Calculated properties

formula; system; functional; remark; shortest edge length of the pseudo-cubic unit cell [Å]; intermediate pseudocubic lattice constant [Å]; max(apc, bpc, cpc) [Å]
monoclinic P21/c HfO2 with 18.8% cation-site Sc doping and 4.69% of O sites vacant for charge compensation; stress-free, one quasi-random Hf26Sc6O61 cell; r2SCAN; not checked against measurements; 5.136; 5.159; 5.279
monoclinic P21/c Hf0.5Zr0.5O2 with 3.12% cation-site Ca doping and 1.56% of O sites vacant for charge compensation; clamped to the polar phase's (001) plane at -1% biaxial strain, in its own lowest orientation, one quasi-random Zr16Hf15CaO63 cell; r2SCAN; not checked against measurements; 5.005; 5.216; 5.351
baddeleyite-type (P21/c) HfO2 with 6.25% W substitution and 3.12% charge-compensating vacancies, both as a share of cation sites; stress-free, one quasi-random Hf29W2O64 cell; PBEsol; not checked against measurements; 5.087; 5.170; 5.241
non-polar orthorhombic (Pbcn) HfO2 with Si on 6.25% of the cation sites, with the dopants filling adjacent cation planes in turn, normal to the polar phase's b axis; stress-free, Hf30Si2O64 cell; PBEsol; not checked against measurements; 4.868; 5.144; 5.656
P42/nmc tetragonal HfO2, Al on 6.25% of cation sites, compensating O vacancies on 1.56% of O sites; stress-free, one quasi-random Hf30Al2O63 cell; r2SCAN+rVV10; "not checked against measurements; the tetragonal cell is distorted, and is tetragonal only on average"; 5.049; 5.050; 5.163
monoclinic (P21/c) Hf0.5Zr0.5O2 with uncompensated vacancies on 1.56% of the O sites; stress-free, one quasi-random Hf16Zr16O63 cell; LDA; not checked against measurements; 5.063; 5.166; 5.214
Al:HfO2 in the antipolar Pbca phase, 6.25 cation% Al, with compensating V_O on 1.56% of O sites; clamped to the polar phase's (001) plane at -3% biaxial strain, in its own lowest orientation, one quasi-random Hf30Al2O63 cell; LDA; not checked against measurements; 4.810; 5.012; 5.191
tetragonal (P42/nmc) HfO2 with Ce on 6.25% of the cation sites; clamped to the polar phase's (111) plane at +3% biaxial strain, in its own lowest orientation, one quasi-random Hf30Ce2O64 cell; r2SCAN; "not checked against measurements; the tetragonal cell is distorted, and is tetragonal only on average"; 5.115; 5.151; 5.260
tetragonal P42/nmc ZrO2 with Si substituting 6.25% of the cations; clamped to the polar phase's (001) plane at +2% biaxial strain, in its own lowest orientation, one quasi-random Zr30Si2O64 cell; r2SCAN; "not checked against measurements; the tetragonal cell is distorted, and is tetragonal only on average"; 5.038; 5.161; 5.435
Ge-doped t-Hf0.5Zr0.5O2 (P42/nmc) with 3.12% cation substitution and 3.12% of O sites vacant, the vacancies left uncompensated; stress-free, one quasi-random Zr16Hf15GeO62 cell; HSE06; "not checked against measurements; the tetragonal cell is distorted, and is tetragonal only on average"; 5.071; 5.072; 5.207
monoclinic P21/c ZrO2 with 6.25% cation-site La doping and 1.56% of O sites vacant for charge compensation; clamped to the polar phase's (001) plane at -2% biaxial strain, in its own lowest orientation, one quasi-random Zr30La2O63 cell; r2SCAN; not checked against measurements; 4.997; 5.211; 5.409
tetragonal (P42/nmc) ZrO2 with Mg on 3.12% of the cation sites and compensating vacancies on 1.56% of the O sites; clamped to the polar phase's (111) plane at +1% biaxial strain, in its own lowest orientation, one quasi-random Zr31MgO63 cell; PBEsol; not checked against measurements; 5.088; 5.088; 5.192